We ran HSE06 on r²SCAN geometries on an O atom (bonded to 1 In and 2 Zn; 3.03 Å from the defect) at interstitial H (charge -1; as a hydroxyl; nearest metals Ga at 2.3 Å, Zn at 2.5 Å, Ga at 2.7 Å, Ga at 2.8 Å and Zn at 3.0 Å) in reduced-density amorphous InGaZnO4 (ρ = 4.75 g cm⁻³) (remark: such values missed their lab check; a learned potential made the glass; it may ionize in a larger cell; metals trap two of the electrons, and in HSE06 such forms are almost never as stable as charge +1; includes a lasting rearrangement of the glass) and found that its ¹⁷O quadrupolar coupling constant C_Q is 4.36 MHz.